the gas-phase dissociation Pd(NH2)(hfac) → Pd(hfac) + NH2, hfac: hexafluoroacetylacetonato by PBE0-D3(BJ)//ωB97X-D3(BJ) (remark: not checked against measurements) -> ΔE_diss(0 K) 2.03 eV
gaseous Ru(allyl)I(CO)3, name: (allyl)tricarbonyliodoruthenium by G0W0@ωB97X-D3(BJ)//ωB97X-D3(BJ) (remark: not checked against measurements) -> ionisation energy of occupied level 1, counted from the highest, degenerate levels grouped 8.5 eV, ionisation energy of occupied level 2, counted from the highest, degenerate levels grouped 9.5 eV, ionisation energy of occupied level 3, counted from the highest, degenerate levels grouped 9.8 eV, ionisation energy of occupied level 4, counted from the highest, degenerate levels grouped 9.8 eV, ionisation energy of occupied level 5, counted from the highest, degenerate levels grouped 10.5 eV, ionisation energy of occupied level 6, counted from the highest, degenerate levels grouped 12.0 eV